DFT results

Calculations on the reaction Ni(tmeda)* → Ni(CH3N(CH3)CH2CHN(CH3)CH3)* + H* on Si-terminated NiSi2(111) (tmeda: tetramethylethylenediamine) with optB88-vdW//rev-vdW-DF2 (remark: this method puts whole depositions too far uphill) yield a reaction energy for separately adsorbed reactants and products of 0.05 eV.

Calculations on Al(CH$_3$)$_2$BrCl adsorbed on the Al-terminated (110) surface of γ-TiAl with optB88-vdW//rev-vdW-DF2 (remark: the same calculation in rev-vdW-DF2 missed its lab check) yield a formation energy w.r.t. Al(s) + HBr(g) + CH$_4$(g) + HCl(g) + H$_2$(g) of -2.89 eV.

Calculations on the reaction Al(iPr-amd)Cl* → AlCl* + iPr-amd* on Al-terminated θ-CuAl2(001) (iPr-amd: N,N'-diisopropylacetamidinate) with harmonic transition-state theory on r²SCAN+rVV10//rev-vdW-DF2 (remark: the same calculation in rev-vdW-DF2 missed its lab check on barriers) yield a base-10 logarithm of the forward reaction rate constant in s⁻¹ at 200 °C of 3.5, a base-10 logarithm of the forward reaction rate constant in s⁻¹ at 300 °C of 5.3, a base-10 logarithm of the forward reaction rate constant in s⁻¹ at 400 °C of 6.6 and a log10 of the reverse rate coefficient in s⁻¹ per surface site at 300 °C, for unit coverages of the reacting species of 6.8.

Calculations on a T-phase (P42/nmc) HfO$_2$ (110) film with 8 layers of metal ions and vacuum on both sides (both surfaces with 2 × (2 F in place of one O) per 26 Å² cell each, indexed to a 3.6 Å × 3.6 Å × 5.2 Å cell) with one-shot HSE06 on r²SCAN+rVV10 orbitals and geometries (remark: not checked against measurements; it may have no barrier to the lower form; only metastable) yield a surface energy γ (mean of both faces, relative to the crystal and free HF and H2O at 0 K) of -1.5 J/m^2, a formation energy relative to bulk monoclinic P21/c and gas-phase HF and H$_2$O at 0 K of -146.8 meV per cation, a formation energy of the F-substituted slab from the clean slab and HF with loss of H$_2$O, per O replaced by 2 F (negative if favourable) of -2.603 eV and an IE shift vs. bare film (from bulk E$_v$, avg. of both faces) of -0.04 eV.

Calculations on (cyclopentadienyl)tris(dimethylamido)hafnium adsorbed on a full inhibitor layer of trimethylamine (bound by NMe3 → C3H8N* + ½ H2; 3.4 per nm²), less one molecule per cell, on bare W(110) (1.48 nm² cell, gas at 10 Pa) with transition-state theory on r²SCAN+rVV10 (remark: not checked against measurements; with estimated vibrations) yield a lg θ$_{eq}$ for molecular adsorption at 250 °C, with no reactions considered of -5.8.

With r²SCAN with semicore states, we obtain for an O atom (bonded to 2 In and 2 Zn at 1.99 to 2.32 Å) in InGaZnO$_4$ in a low-density amorphous state at 4.75 g/cm³ (quenched, defect-free, sample ID 8) (remark: such values missed their lab check; a learned potential made the glass) a C_Q(¹⁷O) of 3.36 MHz.

Calculations on the formation of 2 carbon adatoms from surface-bound C2 on the iridium (211) face with RPBE//rev-vdW-DF2 yield a forward activation barrier from the adsorbed reactant of 1.43 eV.

Calculations on the reaction PH2* → PH* + H* (decomposition of an adsorbed fragment; the group's H moves to a surface Si atom that is two bonds from its site, and its P atom bonds to a surface Si atom that is two bonds from its site) at the two atoms of one dimer (Si-PH2 and Si-H) on otherwise clean Si(001)-2×1, strained by −1.5% in its plane (2.29 nm² cell) with rev-vdW-DF2//r²SCAN+rVV10 (remark: not checked against measurements; a bare dimer is flat rather than buckled in some state) yield a ΔE$_{rxn}$ of -0.11 eV and a ΔE to the best-site product found of -0.59 eV.

Calculations on interstitial H near the interface of SiO2 on Si(001) under 1.5% biaxial compression (8.3 Å on the Si side of interface 1, coordinated by 2 Si at charge +1 and by 1 Si at charge -1) with TASK (remark: one site in one model; shallow levels aren't counted) yield a stable defect charge at E$_F$ − E$_V$ = 0, with E$_V$ that of Si of 1 e and a stable charge state at the Si CBM of -1 e.

With r²SCAN + Boltzmann transport, we obtain for L12 Al3Li(111) with 16.2 O atoms per nm², deposited at random and annealed (mean over 2 configurations, 111 Å² surface unit cell) (remark: this method missed its lab check on pure metals) a diffusivity of surface scattering, 1 - p (0 if perfectly specular) of 0.897 and an excess resistivity × film thickness per surface, thick-film limit of 12.98 μΩ cm nm.

With HSE06 on r²SCAN geometries, we obtain for an O atom (bonded to 2 In and 1 Ga; 3.33 Å from the defect) at an O vacancy (charge +2; the missing O was bonded to 3 In and 1 Ga; nearest metals Ga at 2.1 Å, In at 2.5 Å, In at 2.5 Å, In at 2.6 Å and Zn at 2.8 Å) in amorphous phase of In-Ga-Zn-O with 4:1:1 cation stoichiometry (remark: such values missed their lab check; a learned potential made the glass) a C_Q(¹⁷O) of -3.20 MHz.

With RPBE + harmonic transition-state theory on rescaled r²SCAN geometries and vibrations, we obtain for H$_{i}$ migration in AlRu (Pm$\bar{3}$m) (tunneling neglected, 1 bar H$_2$, assuming a dilute solution and no compound formation) (remark: not checked against measurements) a log10 P (permeability in atoms/m/s, T = 100 °C) of 9.9, a log10 P (permeability in atoms/m/s, T = 400 °C) of 14.1 and a log10 P (permeability in atoms/m/s, T = 800 °C) of 16.1.

Calculations on a Ga atom (bonded to 4 O at 1.79 to 1.88 Å) in amorphous phase of In-Ga-Zn-O with 1:3:6 cation stoichiometry (quenched, defect-free, sample ID 2) with r²SCAN with semicore states (remark: such values missed their lab check; a learned potential made the glass; the sign means little, as η is near 1) yield a quadrupole interaction constant C_Q of the ⁷¹Ga nucleus of -14.4 MHz.

With ωB97M-V//r²SCAN+rVV10, we obtain for the reaction N-Si(SiCl3)Cl2* + H → N-Si(SiCl3)Cl* + HCl (ligand's removal by a hydrogen atom; following N-H* + Si2Cl6 → N-Si(SiCl3)Cl2* + HCl; the grafted Si is bonded to one NH of the surface; SiCl3 = trichlorosilyl) on β-Si$_3$N$_4$(0001) bearing 6.0 NH$_2$ groups and 6.0 NH groups per nm² (1.50 nm² surface cell) (remark: not checked against measurements) an E$_{ads}$ before reaction (negative = bound) of 0.04 eV, an E$_{rxn}$ (separated products vs. separated reactants) of 0.22 eV, a pre-desorption reaction energy, from separated reactants to adsorbed products of 0.07 eV and a desorption energy of the gaseous product of 0.15 eV.

Calculations on an O atom (neighbours Ga at 1.85 Å (which has 4 O), Ga at 1.88 Å (4 O), Zn at 2.05 Å (5 O); 2.89 Å from the defect) at an O vacancy holding one H (charge 0; as H on metal; the missing O was bonded to 1 In and 2 Ga; nearest metals In at 1.7 Å, Ga at 1.8 Å, In at 2.7 Å, Ga at 2.8 Å and Ga at 3.3 Å) in amorphous phase of In-Ga-Zn-O with 1:2:1 cation stoichiometry with HSE06 on r²SCAN geometries (remark: a learned potential made the glass; it may ionize in a larger cell; this form is never the stable one in HSE06) yield a s-projected atomic spin population (PAW sphere) of 0.011 electrons and a spin-up minus spin-down p occupancy of the atom's PAW sphere of 0.055 electrons.

Calculations on Ru at the symmetric Σ11 (113)[1$\bar{1}$0] tilt GB in face-centered cubic Rh (substitutional solute on the Rh site, 8.35 atoms nm⁻²) with PBEsol + Landauer transport (remark: the same calculation in r2SCAN missed its lab check on pure metals' clean boundaries; the solute hardly binds there; the solute's site lies off the boundary plane; may not be converged) yield a solute-induced increase in specific grain boundary resistance of 0.086 fΩ m², a Sharvin-corrected specific resistance of 0.288 fΩ m², an average probability of electron reflection of 40.3 % and a Landauer–Büttiker conductance per unit area of 1.401 ×10¹⁵ S/m².

Calculations on ZrO$_2$:Sb (Pca2₁, 12.5% cation-site substitution, 3.12% of O sites vacant for charge balance) (zero stress, single Zr$_{28}$Sb$_4$O$_{62}$ SQS, single domain, axis 1 ∥ long axis, axis 3 ∥ P (fluorite reference)) with DFT (LDA) (remark: not checked against measurements) yield a C11 of 315 GPa, a C22 of 324 GPa, a C33 of 327 GPa, a C23 of 120 GPa, a C13 of 112 GPa and a C12 of 135 GPa.

With DLPNO-CCSD(T)/CBS//B3LYP-D4 plus ωB97M-V/SMD solvation with no outer waters and a literature proton hydration energy, we obtain for the ionization of [PtCl2(OH)2(H2O)2] in water to its conjugate base [PtCl2(OH)3(H2O)]⁻ and H⁺ (remark: the same calculation in ωB97M-V/SMD missed its lab check; the method's mean absolute error on like measurements is 4.4 log units) an acidity constant pK_a at 25 °C of 3.4.

With HSE06 (relaxed in HSE06) + transition-state theory with r²SCAN prefactors, we obtain for hydrogen interstitial (H_i) in a-In-Ga-Zn-O with In:Ga:Zn = 2:3:1 (site-averaged value) (remark: a learned potential made the glass; not checked against measurements; in r2SCAN it would probably ionise first at some sites) a log₁₀ Γ (Γ in s⁻¹), minimum-barrier H hop between metal sites, charge -1, T = 100 °C of 0.7, a log₁₀ Γ (Γ in s⁻¹), minimum-barrier H hop between metal sites, charge -1, T = 250 °C of 4.3 and a log₁₀ Γ (Γ in s⁻¹), minimum-barrier H hop between metal sites, charge -1, T = 400 °C of 6.3.

With r²SCAN+rVV10, we obtain for polar orthorhombic (Pca21) ZrO$_2$ with Ti on 3.12% of the cation sites (cell and ions relaxed to zero stress, single Zr$_{31}$TiO$_{64}$ SQS cell) (remark: not checked against measurements) an a-axis lattice parameter of 5.267 angstrom, a lattice constant b of 5.050 angstrom and a unit-cell dimension along the c axis of 5.075 angstrom.

Calculations on an N atom (in C11H24N3Zr, which has no bond to the surface; bonded to H, 2 C and Zr) of reacted ZrCp(NMe2)3 (turned into C11H24N3Zr (with H from the slab, with no bond to the surface)) on Ru(0001) slab with H adatoms in threefold fcc sites at full monolayer coverage (areal coverage of 0.99 per square nanometer) with RPBE ΔSCF on r²SCAN+rVV10 geometries (remark: its lab check passed, but had no case like this; other products may be lower; the hole is probably overscreened in this small cell; a charge-transfer final state, so the main line may lie higher) yield a N 1s BE (vs. E$_F$, one-point calibration to experiment) of 400.65 eV.

With r²SCAN+rVV10, we obtain for rock salt ZnO with Li on 4.17% of the cation sites and Ga on 4.17% of the cation sites (stress-free, one quasi-random Zn44Li2Ga2O48 cell) an effective coordination number of oxygen of 5.9 and an average first-shell bond length of O of 2.118 angstrom.

With DFT-PBEsol, we obtain for wurtzite ZnO with Mg on 66.7% of the cation sites ((0001) film at -2% biaxial strain, one quasi-random Mg32Zn16O48 cell) (remark: not checked against measurements) a longitudinal acoustic velocity along c (open circuit) of 7.69 km s⁻¹.

Calculations on a C atom (bonded to 3 H and C; one of 6 alike) of intact adsorbed SiH2(NHtBu)2 on clean CoSi$_2$(111) with the surface stacking sequence Si/Co/Si (areal coverage of 0.91 per square nanometer) with r²SCAN ΔSCF on r²SCAN+rVV10 geometries (remark: its lab check passed, but had no case like this; at best metastable, as a reacted form is lower) yield a C 1s BE (vs. E$_F$, one-point calibration to experiment) of 284.42 eV.

Calculations on solute Si atoms in Ta (Im$\bar{3}$m) with DFT-r2SCAN (remark: this method missed its lab check on differences between solutes) yield a Q$_{vac}$ (equilibrium, from the most stable site) of 3.52 eV.

Calculations on the vapor-phase conversion of Nb(CH$_3$O)$_5$ and BH$_3$ into NbH(CH$_3$O)$_4$ and BH$_2$OCH$_3$ by exchange of ligands with PW6B95-D3(BJ)//ωB97X-D3(BJ) (remark: not checked against measurements) yield a Δ$_r$H(298 K) of -42.4 kJ mol⁻¹.

Calculations on dissociative ionization of gaseous GeH$_2$(PH$_3$) by electron impact to give GeH$_2$ + PH$_3$⁺ + 2 e⁻ with r²SCAN-D4//ωB97X-D3(BJ) (remark: not checked against measurements) yield a reaction threshold energy from thermochemistry at 0 K of 10.71 eV.

Calculations on an O atom (neighbours Ga at 1.82 Å (which has 4 O), Ga at 1.83 Å (4 O), Zn at 2.11 Å (5 O); 2.65 Å from the defect) at an O vacancy (charge +2; the missing O was bonded to 3 Ga; nearest metals Ga at 2.3 Å, Ga at 2.3 Å, Ga at 2.6 Å, Ga at 2.8 Å and Ga at 3.5 Å) in amorphous Ga-Zn mixed oxide with a molar Ga-to-Zn ratio of 5:1 with LAK on r²SCAN geometries (remark: such values missed their lab check; a learned potential made the glass) yield a C_Q(¹⁷O) of 4.99 MHz and a quadrupolar asymmetry of 0.70.

Calculations on an O atom (bonded to 3 In and 1 Zn; to 2 In and 1 Zn without the defect; 3.58 Å from the defect) at an O vacancy (charge 0; the missing O was bonded to 3 In and 1 Zn; nearest metals Zn at 1.8 Å, In at 2.1 Å, In at 2.6 Å, In at 2.7 Å and Ga at 3.1 Å) in amorphous phase of In-Ga-Zn-O with 4:2:3 cation stoichiometry with DFT-r2SCAN (remark: such values missed their lab check; a learned potential made the glass) yield a C_Q(¹⁷O) of -2.12 MHz and a quadrupolar asymmetry of 0.15.

Calculations on hexagonal Ta$_2$N (P$\bar{3}$1m) (relaxed using the r2SCAN functional) with LAK + Boltzmann transport with a constant mean free path (remark: not checked against measurements) yield an orbital magnetoresistance with the field perpendicular to the current (three-axis average, field × mean free path = 100 T nm) of 0.36 %, an orbital magnetoresistance with the field perpendicular to the current (three-axis average, field × mean free path = 1000 T nm) of 21 %, a longitudinal orbital magnetoresistance Δρ/ρ at Bℓ = 100 T nm, averaged over three axes of 0.18 % and a longitudinal orbital magnetoresistance Δρ/ρ at Bℓ = 1000 T nm, averaged over three axes of 11 %.

With B2GP-PLYP-D3(BJ)//ωB97X-D3(BJ), we obtain for the gas-phase dissociative electron attachment e⁻ + Sb(NMe2)2 → Sb(NMe2) + NMe2⁻ (remark: not checked against measurements; a ground state's spin is unsure) a reaction threshold energy from thermochemistry at 0 K of 1.62 eV.

With scalar-relativistic ωB97M-V, we obtain for a neutral Ag atom interacting with a neutral Ir atom in vacuum (state: lowest found, energy reference: free atoms) (remark: not checked against measurements) a V(r = 0.4 Å) of 8059.4 eV, a V(r = 0.45 Å) of 5581.2 eV, a V(r = 0.5 Å) of 3976.3 eV, a V(r = 0.6 Å) of 2171.6 eV, a V(r = 0.7 Å) of 1245.1 eV and a V(r = 0.8 Å) of 725.7 eV.